## CdZrIrNi (F-43m)
SevenNet-l3i5 (machine-learned potential) results
polycrystalline longitudinal sound velocity: 4.256 km/s
transverse elastic wave velocity in the polycrystal: 1.686 km/s
Debye temperature from elastic constants: 221.9 K